{"compound": "CaSnI4", "space_group": "P2_1/m", "method": "r2SCAN+rVV10, averaged at 300 K", "avg. m_h* [m0]": 3.91}
{"compound": "NaSrAs", "space_group": "Pnma", "method": "a calculation of effective masses (r2SCAN on HSE06+D3's structure, without spin-orbit coupling)", "avg. m_h* [m0]": 0.79, "conduction-band density of states effective mass [m0]": 0.72, "electron effective mass in the lightest direction [m0]": 0.21, "electron effective mass in the heaviest direction [m0]": 1.21, "splitting between the lowest and next conduction bands at the conduction band minimum [eV]": 0.10, "hole density-of-states effective mass [m0]": 1.18}
{"compound": "alpha-Fe2O3", "space_group": "R-3c", "method": "r2SCAN+U, averaged at 300 K", "avg. m_h* [m0]": 1.81}
{"compound": "KMnP", "space_group": "P4/nmm", "method": "r2SCAN+rVV10, averaged at 300 K", "avg. m_h* [m0]": 0.77}
{"compound": "HgPSeS2", "space_group": "P-1", "method": "r2SCAN, averaged at 300 K", "avg. m_h* [m0]": 0.81}
{"compound": "NaSr2SbO", "space_group": "Pmma", "method": "r2SCAN, averaged at 300 K", "avg. m_h* [m0]": 0.45}
{"compound": "CuGaGe2P4", "space_group": "I-4", "method": "a calculation of effective masses (r2SCAN on HSE06's structure, without spin-orbit coupling)", "avg. m_h* [m0]": 0.37, "conduction-band density of states effective mass [m0]": 0.34, "electron effective mass in the lightest direction [m0]": 0.21, "electron effective mass in the heaviest direction [m0]": 0.22, "splitting between the lowest and next conduction bands at the conduction band minimum [eV]": 0.52, "hole density-of-states effective mass [m0]": 0.79}
{"compound": "Zn3In2Te6", "space_group": "R3", "method": "a calculation of effective masses (r2SCAN on HSE06+D3's structure, without spin-orbit coupling)", "avg. m_h* [m0]": 0.90, "conduction-band density of states effective mass [m0]": 0.17, "electron effective mass in the lightest direction [m0]": 0.14, "electron effective mass in the heaviest direction [m0]": 0.35, "splitting between the lowest and next conduction bands at the conduction band minimum [eV]": 0.75, "hole density-of-states effective mass [m0]": 1.40}
{"compound": "PbPo(BO3)2", "space_group": "R-3", "method": "r2SCAN, averaged at 300 K", "avg. m_h* [m0]": 0.87}
{"compound": "HfSe2", "space_group": "P-3m1", "method": "a calculation of effective masses (r2SCAN on HSE06+D3's structure, without spin-orbit coupling)", "avg. m_h* [m0]": 0.41, "conduction-band density of states effective mass [m0]": 1.57, "electron effective mass in the lightest direction [m0]": 0.37, "electron effective mass in the heaviest direction [m0]": 1.40, "splitting between the lowest and next conduction bands at the conduction band minimum [eV]": 3.00, "hole density-of-states effective mass [m0]": 0.84}
{"compound": "BaCuSi2P3", "space_group": "P21/m", "method": "r2SCAN+rVV10, averaged at 300 K", "avg. m_h* [m0]": 0.60}
{"compound": "high-temperature hexagonal BaAl2O4", "method": "a calculation of effective masses (r2SCAN on HSE06's structure, without spin-orbit coupling)", "avg. m_h* [m0]": 3.91, "conduction-band density of states effective mass [m0]": 0.47, "electron effective mass in the lightest direction [m0]": 0.46, "electron effective mass in the heaviest direction [m0]": 0.51, "splitting between the lowest and next conduction bands at the conduction band minimum [eV]": 1.59, "hole density-of-states effective mass [m0]": 11.94}
{"compound": "KFeSe2", "space_group": "C2/c", "method": "r2SCAN, averaged at 300 K", "avg. m_h* [m0]": 1.15}
{"compound": "AgSbS2", "space_group": "C2", "method": "r2SCAN, averaged at 300 K", "avg. m_h* [m0]": 0.63}
{"compound": "RbIn4Br5", "space_group": "P4/mmm", "method": "r2SCAN+rVV10, averaged at 300 K", "avg. m_h* [m0]": 0.58}
{"compound": "LiAlSeS", "space_group": "Cc", "method": "a calculation of effective masses (r2SCAN on HSE06's structure, without spin-orbit coupling)", "avg. m_h* [m0]": 1.96, "conduction-band density of states effective mass [m0]": 0.42, "electron effective mass in the lightest direction [m0]": 0.39, "electron effective mass in the heaviest direction [m0]": 0.50, "splitting between the lowest and next conduction bands at the conduction band minimum [eV]": 0.49, "hole density-of-states effective mass [m0]": 4.24}
{"compound": "NaCuSn4Te5", "space_group": "I-4", "method": "r2SCAN, averaged at 300 K", "avg. m_h* [m0]": 0.18}
{"compound": "InTe", "space_group": "R3m", "lab value": "InTe (tetragonal, I4/mcm): hole mass 0.26 m_e, electron mass 0.09 m_e", "method": "a calculation of effective masses (r2SCAN on HSE06's structure, without spin-orbit coupling)", "avg. m_h* [m0]": 0.471, "conduction-band density of states effective mass [m0]": 0.148, "electron effective mass in the lightest direction [m0]": 0.14, "electron effective mass in the heaviest direction [m0]": 0.192, "splitting between the lowest and next conduction bands at the conduction band minimum [eV]": 1.12, "hole density-of-states effective mass [m0]": 0.926}
{"compound": "Fe2Ga2S5", "space_group": "P-3m1", "method": "r2SCAN+rVV10, averaged at 300 K", "avg. m_h* [m0]": 3.41}
{"compound": "Tl3AsO4", "space_group": "P6_3", "method": "r2SCAN, averaged at 300 K", "avg. m_h* [m0]": 1.83}
{"compound": "AlGe2Se", "space_group": "P-3m1", "method": "r2SCAN, averaged at 300 K", "avg. m_h* [m0]": 0.45}
{"compound": "NaSeH", "space_group": "R3m", "method": "r2SCAN+rVV10, averaged at 300 K", "avg. m_h* [m0]": 1.09}
{"compound": "LiTlO", "space_group": "R-3m", "method": "r2SCAN, averaged at 300 K", "avg. m_h* [m0]": 1.20}
{"compound": "Sc3Ga5O12", "space_group": "Pm", "method": "r2SCAN, averaged at 300 K", "avg. m_h* [m0]": 5.26}